We ran r²SCAN+rVV10 on the band of the rock of NH2 bonded to Si (4 modes per cell) at the reacting site after the step N-H* + HfCl4 → N-HfCl3* + HCl on (101) facet of SiO2 (α-cristobalite) terminated by NH2 at an areal density of 4.9 nm⁻² (supercell cross-section 1.6 nm²) (remark: such values missed their lab check in r2SCAN+rVV10; one of several forms of this termination; the product may have lower forms; less sure, as it couples to atoms that were held) and found that its ν̃_harm of the band's lowest-wavenumber component is 851 1/cm and its position of the band's highest-lying mode in the harmonic approximation is 884 1/cm.
When the product complex of the gas-phase protolysis Pt(MeCp)(CH3)3 + CH3OH → Pt(CH3O)(CH3)3 + MeCpH (singlet; MeCpH: 1-methylcyclopentadiene) is calculated with ωB97X-D3(BJ), the ΔS with respect to the free reactants at 298 K and 1 bar is -181.9 J/(mol K) and the Σq_Hirshfeld (atoms of reactant 1) is 0.27 e.